Calculated properties

With rev-vdW-DF2//r2SCAN+rVV10, we obtain for the reaction O-H* + Si2Cl6 + NMe3 → O-Si(SiCl3)Cl2* + NMe3·HCl (first ligand exchange; SiCl3 = trichlorosilyl) on α-cristobalite SiO2(101) with 4.9 single silanols per nm² (1.63 nm² cell) (remark: r2SCAN+rVV10 missed its lab check on barriers; a higher saddle may lie on the way; other bonds change too; the relay never takes the proton) an Ea, measured from an intermediate of 1.26 eV, a ΔE‡ relative to separated reactants of -0.86 eV, an E(TS) − E(adsorbed products) of 1.67 eV and an overall energy barrier including desorption (largest rise from any state to a subsequent one) of 1.37 eV.